First-principles data

V2AlC in P63/mmc, Na migration by the vacancy mechanism, on Al's site, paired with a vacancy of Al / RPBE on r²SCAN geometries (remark: the same calculation in r2SCAN missed its lab check; diffusion in real samples may be far faster) / diffusion activation energy at the equilibrium vacancy concentration, bulk Al reference 3.46 eV
Cu in Fm-3m, Be migration by the vacancy mechanism, on Cu's site, paired with a vacancy of Cu / r2SCAN (remark: this method missed its lab check on differences between solutes) / activation energy of diffusion with equilibrium vacancies 1.79 eV / E_a for diffusion at constant c_v 0.63 eV